* Au₂Rb₂SeTe (010) surface (Amm2), 3.5 Å slab: HSE06 (remark: doubtful: the cells may differ in a second way, such as a distortion that only some of them made, so their differences needn't come from the stated change) ionization potential 4.50 eV
* Ba2Pt3AuGa4 (P-4m2), Ir substituting for Pt (4-fold site), 1 in 12: rev-vdW-DF2 electronic DOS in a window of about ±0.4 eV centered on the Fermi energy 0.549 states/eV per atom
* Rb2CdNiF6 (Fm-3m), neutral Rb vacancy, 30-atom cell: r2SCAN (remark: not the ground state; doubtful: the run may have ended in a false, metastable or unconverged electronic or spin state) net spin magnetisation per cell 7 μB, maximum site-projected spin moment 1.982 μB
* Mg4CdZn3O8 (P1), neutral Mg vacancy (site 1 of 4), 32-atom cell, from the pure elements: r2SCAN formation energy E_f 8.68 eV
* InGa2Te3, neutral Ga-on-Te antisite (site 6 of 6) in a sheet, 36-atom cell: r2SCAN (remark: doubtful) electron affinity 4.51 eV
* BaCuBiSe3 (P21/m): HSE06 ΔE_f -1.03 eV atom⁻¹
* LaPd6Bi (P4/mmm), Sn substituting for Bi, 1 in 4: optB88-vdW (remark: doubtful: it includes the strain energy of another functional's geometry) substitutional energy -1.06 eV
* SnZnSb₂ (I4̄2d): MS0 calculated HOMO-LUMO gap 0.023 eV
* AlCu₂Co (010) surface (C2/m), 4.0 Å slab: r2SCAN work function 4.27 eV
* Sn₄AuPd₂ (101̄1) surface (R3̄m), 11.2 Å slab: optPBE-vdW electronic DOS in a window of about ±0.2 eV centered on the Fermi energy 0.328 states/eV per atom
* ZrSSe (P2/m), freestanding sheet, 3 layers thick: HISS electron affinity 5.26 eV
* Ca2PtAu (P4/mmm): MACE-MPA-0 (machine-learned potential) lowest zone-centre optic mode frequency (negative when imaginary) 55.95 cm⁻¹
* Zn₂AgMg (100) surface (I4̄m2), 6.1 Å slab: HSE06 (remark: doubtful: it includes the strain energy of another functional's geometry) surface energy per unit area 0.87 J/m^2
* WCr (Imma), (001) surface, 12.8 Å film: PBEsol electronic DOS in a window of about ±0.2 eV centered on the Fermi energy 0.825 states/eV per atom
* MnK₂GeF₆ (101̄0) surface (R3̄), 5.2 Å slab: MACE-MPA-0 (machine-learned potential) surface energy per unit area 0.29 J/m^2
* NiGeP₃ (010) surface (Cc), 5.3 Å slab: r2SCAN work function 4.63 eV
* CuPt₄ (100) surface (I4/m), 9.1 Å slab: r²SCAN+rVV10 work function 5.28 eV
* AlAg (001) surface (Fd3̄m), 8.0 Å slab: r²SCAN+D4 surface energy per unit area 1.29 J/m^2
* W₃TaS₇Te (P1): r²SCAN+rVV10 (remark: doubtful) electronic DOS in a window of about ±0.4 eV centered on the Fermi energy 0.257 states/eV per atom
* GaCuZr₄ (I422), Ga_Zr[0] center, 24 atoms/cell: r2SCAN electronic DOS in a window of about ±0.4 eV centered on the Fermi energy 0.903 states/eV per atom
* VMnTlCl₆ (P312): SevenNet-0 (machine-learned potential) lowest zone-centre optic mode frequency (negative when imaginary) 36.56 cm⁻¹
* AgAuSb (110) surface (F4̄3m), 13.6 Å slab: r2SCAN electronic DOS in a window of about ±0.2 eV centered on the Fermi energy 0.384 states/eV per atom
* V₅Se₄ (I4/m), Pb_V center (7-fold site), site fraction 1/15: vdW-DF2 electronic DOS in a window of about ±0.4 eV centered on the Fermi energy 0.741 states/eV per atom
* PtSnS₄ (P3̄m1), V_S[0] center (site 1 of 4), supercell size: 36 atoms, reference: pure elements: LDA (remark: doubtful: it includes the strain energy of another functional's geometry) formation energy E_f 1.91 eV
* NbHf₄N₄ (I4/m): r2SCAN cell length a 7.050 Å, cell parameter along the c axis 4.551 Å, theoretical density 12.67 g/cc, mean nearest-neighbour distance 2.213 Å, shortest interatomic distance 2.208 Å
* Pt₃Co₃Re₂MnV₃ (P1̄): r2SCAN (remark: doubtful) average nearest-neighbor distance around Re (CN = 12) 2.660 Å
* CuIr₄ (101) surface (I4/m), 9.6 Å slab: SCAN+rVV10 work function 5.04 eV
* Cr₂Ti (Fd3̄m), Sb_Cr center, site fraction 1/16: r²SCAN+rVV10 electronic DOS in a window of about ±0.4 eV centered on the Fermi energy 0.731 states/eV per atom
* Al₅AgNi₄ (110) surface (P4/mmm), 6.1 Å slab: HSE03 calculated energy band gap 0.00 eV
* AcHO₂ (100) surface (P2₁), 8.5 Å slab: MS2 electron affinity 1.27 eV
* ordered Mg₀.₅Cd₀.₅Se (Cm): MACE-MPA-0 (machine-learned potential) ΔE_f -0.94 eV atom⁻¹
* CaBa₂S₃ (P3̄m1), Cs_Ba center, site fraction 1/8: PET-OMat-S (machine-learned potential) substitutional energy 3.24 eV